Calculated properties

1. AuTeBr8 [#2]: r²SCAN+rVV10 theoretical least direct gap with spin-orbit coupling 1.08 eV
2. La7Pt4Au [#8]: r2SCAN electrons per atom (filled shells, Au 5d) 9.5, band centre from the Fermi level (filled shells, Au 5d) -5.33 eV